{"formula": "K2HF", "sg": "P4/mmm, No. 123", "xc": "DFT-PBEsol", "calculated maximum gap around the Fermi energy [eV]": 3.896, "calculated energy of the lowest unoccupied state relative to the highest occupied state [eV]": 3.896}
{"formula": "(10-11)-oriented D019 WIr3 surface", "sg": "P63/mmc, No. 194", "case": "9.7 Å film", "xc": "DFT-PBEsol", "work function φ [eV]": 5.02}